freestanding (101)-oriented Hf0.5Zr0.5O2 thin film 8 cation layers thick, cut from the ferroelectric orthorhombic Pca2_1 phase, polar along c, Hf and Zr ordered in alternate layers, after adsorption of 3 HCl on each face of the 37 Å² cell by r²SCAN+rVV10 (remark: not checked against measurements; includes the effect of the field from its faces' net charge; it may have no barrier to the lower form; only metastable) -> slab energy in excess of the bulk crystal and free HCl at 0 K, divided by the total area of both surfaces 0.088 J/m², total energy referenced to the bulk monoclinic (P21/c) crystal and isolated HCl molecules at T = 0 K 63.9 meV per cation, energy relative to the most stable structure found for this film 108 meV per cation
freestanding (001)-oriented ZrO2 thin film 6 cation layers thick, cut from the ferroelectric orthorhombic Pca2_1 phase, bulk polarization along c, both surfaces with 1 HCl adsorbed apiece per 27 Å² cell, surface polarity assigned as cleaved by LDA on r²SCAN+rVV10 geometries (remark: not checked against measurements; the film left that phase as it relaxed, and what it became depends on the search) -> slab energy in excess of the bulk crystal and free HCl at 0 K, divided by the total area of both surfaces 0.266 J/m², total energy referenced to the bulk monoclinic (P21/c) crystal and isolated HCl molecules at T = 0 K 114.0 meV per cation